Calculated properties

Compound	Symmetry	System	Functional	Mean distance to the closest neighbouring atom [Å]	Vertical distance between the film's topmost and bottommost nuclei [Å]	Smallest interatomic separation [Å]
Al1 Ti1 W1 (001) surface	No. 42	7.0 Å thick	PBEsol	2.646	5.045	2.504